Simulation summary

At the DFT (LDA) level, HfCrRuAl in F-43m (spins parallel) shows a largest spin moment on one atom of 2.617 μB.